Simulation summary

Al_Ga with an additional H near the a-SiO2/a-InGaZnO4 interface, model 2, z = 2.3 Å into amorphous InGaZnO4, with z = 0 at interface 1
functional: HSE06
remark: one site in one model; shallow levels aren't counted
stable charge state across the a-InGaZnO4 band gap: 1 e